crystal; symmetry; system; method; remark; result
tantalum niobium oxide (TaNbO₅); Pmn2₁; +1% uniaxial strain parallel to [010]; LDA; -; volume 13.7 Å³/atom
magnesium zirconium titanium sulfide (Mg₂ZrTiS₆); R3; -; HSE06; -; computed band gap 2.00 eV
magnesium cadmium zinc sulfide (MgCdZn₂S₄); P3m1; -; MACE-MPA-0 (machine-learned potential); -; elastic constant C44 19.27 GPa
Re-Fe-Pt compound Re₃Fe₃Pt₂; Amm2; under uniaxial strain of -4.5% in the [001] direction, other dimensions fixed; PET-OMat-S (machine-learned potential); -; "energy relative to the unstrained cell 31.63 meV/atom; uniaxial stress, positive in tension -18.86 GPa"
O₄SiSn; P6₃mc; same cell size and shape as SiGeO₄; PBE; doubtful; hole mass (harmonic mean over directions) 3.158 m_e
cadmium tin oxide (CdSn₂O₅); Cmcm; under biaxial strain of -3% in the (001) plane; PBE; -; volume 14.2 Å³/atom
Zr-Cu-Pb compound Zr₅CuPb₃; P6₃/mcm; under 2 GPa; EAM (force field); doubtful: it relaxed to a cell whose proportions differ from the given one's by over 8%; lowest optical phonon at the zone centre (negative if imaginary) -51.20 cm⁻¹
platinum nickel silicide (PtNi₃Si₈); P4/mmm; -; SevenNet-l3i5 (machine-learned potential); -; "shear modulus (Hill average) 22.20 GPa; Young's modulus (Hill average) 63.72 GPa; elastic constant C11 201.8 GPa; elastic constant C12 127.5 GPa; elastic constant C13 155.0 GPa; elastic constant C33 201.2 GPa"
calcium cadmium oxide (Ca₅CdO₆); Cm; -1.5% uniaxial strain parallel to [100]; PBE; -; mean electron mass 0.43 m_e
KSbS2; C2/c; +1.12% shear strain between [001] and [010]; r2SCAN; -; "mean distance to the nearest neighbour 2.633 Å; shortest distance from K to its first shell of neighbours 3.218 Å; longest distance from K to its first shell of neighbours 3.238 Å"
tantalum niobium carbide (TaNbC₂); C2/m; -; r2SCAN; -; "lattice constant a 10.49 Å; lattice constant b 3.163 Å; lattice constant c 5.485 Å; density 11.04 g/cm³; mean distance to the nearest neighbour 2.229 Å; β of the conventional cell 100.0 °"
B₂GaN₃; Cmcm; same cell size and shape as AlB₂N₃; TPSS; -; hole mass (harmonic mean over directions) 0.816 m_e
indium aluminum oxide (InAlO₃); R32; -; LDA; -; static permittivity 12.4
SeTe₃Zr₂; P3m1; same cell size and shape as Mo₂SeTe₃; PBE+D3(BJ); -; "density of states within about 0.2 eV of the Fermi level 0.874 states/eV per atom; elastic constant C11 28.26 GPa; elastic constant C12 74.66 GPa; elastic constant C13 70.30 GPa; elastic constant C33 140.5 GPa; elastic constant C44 22.62 GPa"
Hf-Ag compound HfAg₃; P6₃/mmc; -; LDA (VWN); -; computed band gap 0.00 eV
nickel gallium antimonide (Ni₂GaSb); Pmn2₁; under biaxial strain of +1.2% in the (001) plane; PET-MAD-S 1.6 (machine-learned potential); -; volume 15.0 Å³/atom